Calculated properties

Crystal  Space group  System  Functional  Remark  Ballistic conductance per width [G₀/nm]  Ballistic conductance per cross-sectional area [×10¹⁵ S/m²]  Ratio to the bulk's ballistic conductance per area  Ratio to the bulk's conductivity (at the same constant relaxation time)
titanium silicide TiSi2  No. 70  free-standing 3.09 nm thick (010) film, 45-atomic-layer slab, Si termination on both sides, each truncated 0.72 Å above the underlying Ti layer, current in the [100] direction at 300 K, axes chosen so that a < b < c  RPBE on rescaled r2SCAN geometries  not checked against measurements  23.5  0.583  0.882  0.692
Os-Al compound OsAl  No. 221  free-standing 0.43 nm thick (111) film, thickness 5 atomic layers, two Al-terminated surfaces, T = 300 K, I ∥ [10-1]  PBEsol on rescaled r2SCAN geometries  not checked against measurements; functionals differ widely on its moments  5.88  1.05  0.769  0.472
Ru-Al compound Ru2Al3  No. 139  free-standing 1.26 nm thick (101) film, atomic layers: 21, termination: Al on both faces, as-cut spacing to next Al layer: 0.58 Å, temperature: 300 K, transport direction: [1-1-1]  RPBE on rescaled r2SCAN geometries  not checked against measurements  5.22  0.316  0.982  0.757